Computed values

* saddle point for the gas-phase SiHCl3 + Al(C2H5)3 → SiHCl2CH2CH3 + Al(C2H5)2Cl ligand-exchange reaction, singlet-state reaction: ωB97X-D3(BJ) magnitude of the imaginary vibrational frequency 58 cm-1, net charge of the first reactant fragment from Hirshfeld population analysis -0.08 e
* the transition state of the gas-phase addition MoO2F2 + HI → MoO(OH)F2I, singlet path: ωB97X-D3(BJ) magnitude of the imaginary vibrational frequency 1155 cm-1, net charge of the first reactant fragment from Hirshfeld population analysis 0.12 e